crystal; symmetry; system; functional; remark; result
monoclinic HfO2; -; W replacing Hf adjacent to a native O interstitial, charge +1, spin 1/2, about C1 symmetry, nucleus: O with 2 O at 2.03 to 2.25 Å and 3 Hf at 2.11 to 2.36 Å, part of the defect and with the most spin; DD-PBE0 on HSE06 geometries; this charge is never the stable one; "¹⁷O isotropic hyperfine coupling constant -55.9 MHz; anisotropic ¹⁷O hyperfine coupling constant b (A∥ = a + 2b) -93.9 MHz; quadrupolar coupling constant χ of oxygen-17 -8.27 MHz; spin density integrated over the atom's Voronoi cell 0.576 electrons"
zincblende GaAs; -; N replacing As adjacent to O replacing As, charge 0, spin 1/2, about Cs symmetry, nucleus: O with 3 Ga at 1.99 to 2.00 Å, part of the defect, 3.26 Å from the atom with the most spin; HSE06; this charge is never the stable one; "¹⁷O isotropic hyperfine coupling constant -53.2 MHz; anisotropic ¹⁷O hyperfine coupling constant b (A∥ = a + 2b) -4.33 MHz; quadrupolar coupling constant χ of oxygen-17 7.27 MHz; η_EFG 0.03; spin density integrated over the atom's Voronoi cell 0.055 electrons; spin-up minus spin-down s occupation in the atom's PAW sphere 0.006 electrons"
cubic In2O3; -; Mg replacing In adjacent to Zn replacing In, charge -1, spin 1/2, on the In site with 6 O at a mean 2.18 Å and the In site with 6 O at a mean 2.19 Å, about C1 symmetry, nucleus: O with 1 Zn at 2.10 Å, 1 Mg at 2.12 Å and 2 In at 2.14 to 2.20 Å, 2.87 Å from the atom with the most spin; r2SCAN on HSE06 geometries; "this charge is never the stable one; in a test radical the isotropic part was over 25% off the all-electron value"; "¹⁷O isotropic hyperfine coupling constant -8.42 MHz; anisotropic ¹⁷O hyperfine coupling constant b (A∥ = a + 2b) -8.90 MHz"
MgO; Fm-3m; Al on Mg's site next to a vacancy of Mg, charge 0, spin 1/2, about Cs symmetry, nucleus: O with 5 Mg at 2.14 to 2.22 Å, with the most spin; HSE06; "HSE06, which gave the structure, may spread the hole too far; its structure isn't quite that of the measured centre"; "¹⁷O isotropic hyperfine coupling constant -47.3 MHz; anisotropic ¹⁷O hyperfine coupling constant b (A∥ = a + 2b) -116 MHz; quadrupolar coupling constant χ of oxygen-17 -14.6 MHz; η_EFG 0.00; spin density integrated over the atom's Voronoi cell 0.783 electrons; spin-up minus spin-down s occupation in the atom's PAW sphere 0.012 electrons"
alpha-Al2O3; R-3c; Pd replacing Al, charge 0, spin 1/2, about C1 symmetry, nucleus: O with 4 Al at 1.85 to 1.98 Å, 4.7 Å from the atom with the most spin; PBEsol on HSE06 geometries; -; "¹⁷O isotropic hyperfine coupling constant -4.17 MHz; anisotropic ¹⁷O hyperfine coupling constant b (A∥ = a + 2b) -1.82 MHz; quadrupolar coupling constant χ of oxygen-17 2.58 MHz; spin density integrated over the atom's Voronoi cell 0.011 electrons"
ZrHfO4; Pc; Ga replacing Hf adjacent to W replacing Hf, polar orthorhombic phase, Hf and Zr in alternate (001) planes, charge -2, spin 3/2, about C1 symmetry, nucleus: O with 1 Zr at 2.11 Å, 1 Hf at 2.12 Å and 1 W at 2.12 Å, 2.12 Å from the atom with the most spin; PBEsol on HSE06 geometries; -; "¹⁷O isotropic hyperfine coupling constant 1.14 MHz; anisotropic ¹⁷O hyperfine coupling constant b (A∥ = a + 2b) 1.52 MHz; spin density integrated over the atom's Voronoi cell 0.097 electrons"
m-ZrO2; -; Tc replacing Zr, charge +1, spin 1, about C1 symmetry, nucleus: O with 1 Tc at 1.92 Å and 2 Zr at 2.16 to 2.23 Å, 1.92 Å from the atom with the most spin; PBEsol on HSE06 geometries; -; "¹⁷O isotropic hyperfine coupling constant -3.10 MHz; anisotropic ¹⁷O hyperfine coupling constant b (A∥ = a + 2b) -5.48 MHz; quadrupolar coupling constant χ of oxygen-17 -3.54 MHz; spin density integrated over the atom's Voronoi cell 0.096 electrons"
α-quartz SiO2; P3221; S replacing O adjacent to the Si vacancy, charge -1, spin 1/2, about C1 symmetry, nucleus: O with 2 Si at 1.61 to 1.65 Å, 4.6 Å from the atom with the most spin; r2SCAN on HSE06 geometries; "this charge is never the stable one; in a test radical the isotropic part was over 25% off the all-electron value"; "¹⁷O isotropic hyperfine coupling constant -4.98 MHz; anisotropic ¹⁷O hyperfine coupling constant b (A∥ = a + 2b) -2.43 MHz"
anatase TiO2; -; Cr replacing Ti, charge +1, spin 1/2, about Cs symmetry, nucleus: O with 2 Ti at 1.93 to 1.96 Å and 1 Cr at 1.98 Å, 1.98 Å from the atom with the most spin; HSE06; -; "¹⁷O isotropic hyperfine coupling constant 2.42 MHz; anisotropic ¹⁷O hyperfine coupling constant b (A∥ = a + 2b) 2.21 MHz; quadrupolar coupling constant χ of oxygen-17 -3.13 MHz; η_EFG 0.28; spin density integrated over the atom's Voronoi cell -0.013 electrons; spin-up minus spin-down s occupation in the atom's PAW sphere -0.001 electrons"
zircon (ZrSiO4); -; P replacing Si adjacent to Y replacing Zr, charge +1, spin 1/2, about Cs symmetry, nucleus: O with 1 Si at 1.59 Å, 1 Zr at 2.14 Å and 1 Y at 2.35 Å, 2.52 Å from the atom with the most spin; HSE06; -; "¹⁷O isotropic hyperfine coupling constant -1.12 MHz; anisotropic ¹⁷O hyperfine coupling constant b (A∥ = a + 2b) -5.08 MHz; quadrupolar coupling constant χ of oxygen-17 -2.96 MHz; η_EFG 0.02; spin density integrated over the atom's Voronoi cell 0.029 electrons; local p-channel spin population (PAW-sphere projection) 0.026 electrons"
beta-Ga2O3; C2/m; Ca replacing Ga adjacent to a native Ga interstitial, charge +1, spin 1/2, on the Ga site with 6 O at a mean 2.00 Å, about C1 symmetry, nucleus: O with 3 Ga at 1.82 to 1.84 Å, 1.82 Å from the atom with the most spin; DD-PBE0 on HSE06 geometries; this charge is never the stable one; "¹⁷O isotropic hyperfine coupling constant -83.5 MHz; anisotropic ¹⁷O hyperfine coupling constant b (A∥ = a + 2b) -8.07 MHz; quadrupolar coupling constant χ of oxygen-17 6.15 MHz; spin density integrated over the atom's Voronoi cell 0.056 electrons"
cubic Y2O3; Ia-3; Zn replacing Y, charge +1, spin 1, on the Y site with 6 O at a mean 2.28 Å, about C2 symmetry, nucleus: O with 1 Zn at 2.00 Å and 3 Y at 2.29 to 2.33 Å, 3.02 Å from the atom with the most spin, mean of 2 alike; HSE06; a lower, rearranged state exists; "¹⁷O isotropic hyperfine coupling constant -1.45 MHz; anisotropic ¹⁷O hyperfine coupling constant b (A∥ = a + 2b) -2.31 MHz; quadrupolar coupling constant χ of oxygen-17 -2.77 MHz; η_EFG 0.09; spin density integrated over the atom's Voronoi cell 0.026 electrons; spin-up minus spin-down s occupation in the atom's PAW sphere 0.001 electrons"